DFT results

AsBr2ClSr3 [P4/mmm] | PET-OMat-S (machine-learned potential) | volume per atom 34.7 Å³/atom
chalcopyrite As2MgSi, -4.5% biaxial strain in the (100) plane, other dimensions held | DFT-PBEsol | strong-absorption onset (α = 10 μm⁻¹) 2.340 eV | optical reflectance for 589 nm light 36.72 % | optical constant n at 589 nm 4.073 | extinction coefficient κ (λ = 589 nm) 0.100 | optical constant n at 193 nm 1.473 | extinction coefficient κ (λ = 193 nm) 2.528
Al5Cu2Ru [P-6m2] | DFT-PBEsol | volume per atom 14.3 Å³/atom
rhombohedral graphite (C) [R-3m], +0.75% uniaxial strain along [11-20] | DFT (LDA) | strain energy 1.085 meV per atom | σ_uniaxial (tensile > 0) 8.005 GPa
Ge2Te5 [C2/m], +5.4% shear strain between [100] and [010] | DFT-HSE06 | calculated band-gap energy 0.76 eV
PdZn8 [I4/mmm], on the lattice of PdAu8 | DFT-r2SCAN | mean nearest-neighbour distance 2.836 angstrom | avg. NN distance at the Zn site (12 neighbors) 2.905 angstrom
Ag2Co2Cu3 [R3m], at 6 GPa | PBEsol+DMFT | long-time d-shell moment in the paramagnet (maximum over sites) 1.145 μB | largest instantaneous d-electron local moment 1.701 μB | quasiparticle mass renormalisation 3.081
ordered Cd0.25Zn0.5Hg0.25Se0.75Te0.25 [Cc] | vdW-DF-C09 (remark: doubtful: the gap is so narrow that the bands may be inverted) | electron effective mass 0.03 m₀
AgScSe4Si [I-4] | DFT-r2SCAN | volume per atom 26.1 Å³/atom
ordered In0.5Al1.5S0.5Te2.5 [Cm], at 1.5 GPa | DFT (LDA) (remark: doubtful) | electron effective mass 0.23 m₀
Bi2CdSn [Fm-3m] | HLE17 | calculated band-gap energy 0.00 eV
BiPd6Zr [P4/mmm] | WC | average DOS within approximately ±0.2 eV of the Fermi level 0.435 states/eV per atom